## CuPbTl2F6 (P-1, no. 2)
r2SCAN+U results
energy above hull: 45 meV/atom
density: 7.68 g/cm³
formation energy with spin-orbit coupling: -2.005 eV/atom